{"formula": "Ag3CuRu2", "sg": "Amm2, orthorhombic", "xc": "DFT-PBEsol", "volume [Å³ per atom]": 14.8}
{"formula": "CS14", "sg": "R-3m, rhombohedral", "case": "at 6 gigapascals", "xc": "r2SCAN+D3(BJ)", "lowest zone-centre optic mode frequency (negative when imaginary) [cm⁻¹]": 36.32}